{"formula": "orthorhombic Ti4TaPd3", "sg": "#47", "xc": "r²SCAN", "calculated band gap [eV]": 0.00}
{"formula": "tetragonal Pd5AlGe", "sg": "#123", "xc": "r²SCAN", "Pd-4d N(EF) per eV per Pd atom": 0.16, "Al-3p N(EF) per eV per Al atom": 0.18, "Ge-4s N(EF) per eV per Ge atom": 0.039, "Ge-4p N(EF) per eV per Ge atom": 0.37}
{"formula": "SrNi2Sb2", "sg": "P4/nmm", "xc": "r²SCAN", "mean net atomic charge of Sr from Bader analysis [e]": 1.39, "mean net atomic charge of Ni from Bader analysis [e]": -0.34, "mean net atomic charge of Sb from Bader analysis [e]": -0.35}
{"formula": "Ca3HfZr2N6", "sg": "C2/m", "xc": "r2SCAN with spin–orbit coupling", "valence-band spin splitting [meV]": 0.00, "valence-band spin-splitting constant [eV Å]": 0.00, "conduction-electron spin splitting [meV]": 0.00, "conduction-band spin-splitting coefficient α [eV Å]": 0.00}
{"formula": "orthorhombic IrBi2", "sg": "#58", "xc": "r2SCAN+rVV10", "volume-normalised absorption cross-section of a small spherical particle in water over 400–700 nm [μm²/μm³]": 8.6, "volume-normalised absorption cross-section of a small spherical particle in water over 700–1350 nm [μm²/μm³]": 5.1}
{"formula": "orthorhombic La2Ru2Ir3B4", "sg": "#69", "xc": "r²SCAN", "n(La 5d) per atom summed over filled states": 2.0, "occupied La 5d band centre relative to EF [eV]": -2.96, "n(La 4f) per atom summed over filled states": 0.2, "occupied La 4f band centre relative to EF [eV]": -1.95, "n(Ru 4d) per atom summed over filled states": 7.2, "occupied Ru 4d band centre relative to EF [eV]": -2.35}
{"formula": "Ba3Pd4Zn4", "sg": "I-43m", "xc": "r²SCAN", "Im ε_inter at ħω = 0.5 eV": 57, "Im ε_inter at ħω = 0.75 eV": 33, "Im ε_inter at ħω = 1 eV": 43, "Im ε_inter at ħω = 1.25 eV": 20, "Im ε_inter at ħω = 1.5 eV": 15, "Im ε_inter at ħω = 2 eV": 11}
{"formula": "tetragonal Ti2Mn3Al", "sg": "#123", "xc": "r²SCAN", "Im ε_inter at ħω = 0.5 eV": 37, "Im ε_inter at ħω = 0.75 eV": 51, "Im ε_inter at ħω = 1 eV": 35, "Im ε_inter at ħω = 1.25 eV": 22, "Im ε_inter at ħω = 1.5 eV": 17, "Im ε_inter at ħω = 2 eV": 17}
{"formula": "tetragonal RhPd2Cu", "sg": "#123", "xc": "r²SCAN", "calculated band gap [eV]": 0.00}
{"formula": "orthorhombic BaCa2ZnO4", "sg": "#63", "xc": "r²SCAN", "a-axis hole effective mass [mₑ]": 2.6, "c-axis hole effective mass [mₑ]": 2.7, "hole effective mass along the b axis [mₑ]": 4.2}
{"formula": "monoclinic AgIrF6", "sg": "#12", "xc": "r²SCAN", "conduction-band effective mass along b [mₑ]": 4.4, "me* (22° from c*) [mₑ]": 13}
{"formula": "monoclinic La2RhGe2", "sg": "#12", "xc": "r²SCAN", "resistivity × MFP, worst axis [×10⁻¹⁶ Ω m²]": 36.2}